According to optPBE-vdW, the (110) surface of Ba3Ga2 in C2/c (18.4 Å film) (remark: doubtful: it includes the strain energy of another functional's geometry) has a γ_surf of 0.44 J/m^2.
According to DFT-r2SCAN, Co1 Fe2 Mn2(010) in Fmmm, #69 (7.9 Å thick layer) (remark: doubtful) has a γ_surf of 1.77 J/m^2.
According to DFT-PBEsol, Nb1 W1(111) in Fd-3m, #227 (18.5 Å thick layer) has a γ_surf of 3.22 J/m^2.
At the DFT (LDA) level, Ga1 Zr2(10-10) in P6_3/mmc, #194 (12.5 Å thick layer) (remark: doubtful: it includes the strain energy of another functional's geometry) shows a γ_surf of 2.19 J/m^2.
According to DFT (LDA), the (11-20) surface of Ti2CSb in P63/mmc (8.0 Å film) (remark: doubtful: it includes the strain energy of another functional's geometry) has a γ_surf of 2.04 J/m^2.
At the r²SCAN+rVV10 level, Ce1 Os1 Si3(100) in I4mm, #107 (10.4 Å thick layer) (remark: doubtful: it includes the strain energy of another functional's geometry) shows a γ_surf of 1.81 J/m^2.
According to DFT-PBEsol, Co1 Fe4 Ga2(0001) in R-3m, #166 (5.8 Å thick layer) has a γ_surf of 2.64 J/m^2.
At the DFT-r2SCAN level, Bi1 O5 Rb1 Sr2(100) in Immm, #71 (6.3 Å thick layer) shows a γ_surf of 0.75 J/m^2.
According to r²SCAN+D3(BJ)-ATM, Ag1 Cu1 Hg1 S4 Si1(100) in I-4, #82 (8.3 Å thick layer) has a γ_surf of 0.77 J/m^2.
According to DFT-PBEsol, the (110) surface of MgSc2In in Pmmm (5.2 Å film) has a γ_surf of 1.19 J/m^2.
At the OFR2 level, Cd1 O1(11-20) in P6_3/mmc, #194 (9.6 Å thick layer) (remark: doubtful: it includes the strain energy of another functional's geometry) shows a γ_surf of 0.93 J/m^2. Experiment gives Cd1 O1 (Fm-3m) a mean surface energy of 0.5 J/m² (rough surface enthalpy from heat of dissolution of powder, heat of solution calorimetry).
At the HSE12 level, a (001) slab of roterbärite (CuPdBiSe3) (13.3 Å thick layer) (remark: doubtful: it includes the strain energy of another functional's geometry) shows a γ_surf of 0.18 J/m^2.
According to r²SCAN+D3(BJ)+SOC, Al1 Au1 Nb1(11-20) in P-6m2, #187 (8.7 Å thick layer) (remark: doubtful: it includes the strain energy of another functional's geometry) has a γ_surf of 2.13 J/m^2.
At the SevenNet-l3i5 (machine-learned potential) level, the (110) surface of half-Heusler MgPdSb in F-43m (19.9 Å film) shows a γ_surf of 0.68 J/m^2.
According to DFT-PBEsol, alpha-Ga2O3(0001) in R-3c, #167 (4.5 Å thick layer) has a γ_surf of 1.19 J/m^2.
At the rev-vdW-DF2 level, As5 Cu6 Sr2(101) in I4/mmm, #139 (12.4 Å thick layer) (remark: doubtful: it includes the strain energy of another functional's geometry) shows a γ_surf of 0.79 J/m^2.
According to HSEsol, Cl6 Rb2 Re1(111) in Fm-3m, #225 (5.7 Å thick layer) (remark: not the ground state; doubtful: it includes the strain energy of another functional's geometry) has a γ_surf of 0.07 J/m^2.
At the optB88-vdW level, the (100) surface of Cs2CuAuCl6 in I4/mmm (7.1 Å film) (remark: doubtful: it includes the strain energy of another functional's geometry) shows a γ_surf of 0.26 J/m^2.
At the DFT-PBEsol level, Au3 Cu2(001) in C2/m, #12 (8.9 Å thick layer) shows a γ_surf of 1.32 J/m^2. In the lab, Cu0.4Au0.6 (alloy) shows a mean surface energy of 0.91 J/m² (1123 K).
At the WC level, Pb3 Se3 Sn1 Te1(110) in P4mm, #99 (9.4 Å thick layer) (remark: doubtful: it includes the strain energy of another functional's geometry) shows a γ_surf of 0.32 J/m^2.
At the DFT (LDA) level, Ga1 Ni2 Sc3(110) in P4/mmm, #123 (9.0 Å thick layer) (remark: doubtful: it includes the strain energy of another functional's geometry) shows a γ_surf of 1.50 J/m^2.
At the DFT-PBEsol level, As1 Np1 Te1(100) in P4/nmm, #129 (6.1 Å thick layer) shows a γ_surf of 1.12 J/m^2.
At the DFT-PBEsol level, Al5 Co1 Cu3(100) in I-4m2, #119 (4.0 Å thick layer) shows a γ_surf of 1.14 J/m^2.
At the DFT-PBEsol level, baddeleyite-type HfO2(100) (5.0 Å thick layer) shows a γ_surf of 1.65 J/m^2.